DFT results

Q: What does transition-state theory on r2SCAN+rVV10 give for triethylaluminium adsorbed on a full inhibitor layer of aniline (bound by aniline → C6H6N* + ½ H2; 2.6 per nm²) on bare Mo(110) slab (1.54 nm² cell, gas at 10 Pa) (remark: not checked against measurements; with estimated vibrations)?
A: The log10 of the fractional coverage of physisorbed or chemisorbed intact molecules in equilibrium with the gas at 250 °C, not counting reactions is -4.1.

Task: estimate the transition-state theory on r2SCAN+rVV10 result for bis(cyclopentadienyl)cobalt adsorbed on a full inhibitor layer of acetic acid (bound by AcOH + OH* → C2H3O2* + H2O; 0.7 per nm²) on SiOCH model surface of methylated a-SiO$_2$ (2.8 Si-CH$_3$/nm², 1.4 OH/nm²) (1.45 nm² cell, gas at 10 Pa) (remark: not checked against measurements; one patch of a glass that a learned potential made; the slab may have a lower form; with estimated vibrations).
Answer: log10 of the fractional coverage of physisorbed or chemisorbed intact molecules in equilibrium with the gas at 250 °C, not counting reactions -7.4

Q: What does transition-state theory on r2SCAN+rVV10 give for Hf(NO3)4 adsorbed on a full inhibitor layer of butanethiol (bound by BuSH → C4H9S* + ½ H2; 5.7 per nm²) on bare Ru(0001) slab (1.57 nm² cell, gas at 10 Pa) (remark: not checked against measurements; the adsorbed precursor is ionized, so this holds only at about one per cell; with estimated vibrations)?
A: The log10 of the fractional coverage of physisorbed or chemisorbed intact molecules in equilibrium with the gas at 250 °C, not counting reactions is -7.2.

Q: What does transition-state theory on HSE06-D3(BJ)//r2SCAN+rVV10 give for tetrakis(dimethylamido)hafnium adsorbed on a full inhibitor layer of dichlorodimethylsilane (bound by SiMe2Cl2 + H* → SiC2H6Cl* + HCl; 2.6 per nm²), less one molecule per cell, on amorphous Si$_3$N$_4$ surface with 4.3 NH$_2$ nm⁻² and 4.3 NH nm⁻² (1.16 nm² cell, gas at 10 Pa) (remark: not checked against measurements; one patch of a glass that a learned potential made; the slab has a lower form; with estimated vibrations)?
A: The log10 of the fractional coverage of physisorbed or chemisorbed intact molecules in equilibrium with the gas at 250 °C, not counting reactions is -6.7.